DFT results

r²SCAN predicts that Br3 Cl3 K2 W1 [Fmm2, orthorhombic] (remark: doubtful: the cell and its end members may not have kept one structure) has a ΔE$_{mix}$ vs. Fm$\bar{3}$m K$_2$WCl$_6$ and Fm$\bar{3}$m K$_2$WBr$_6$ of 2.591 meV per atom.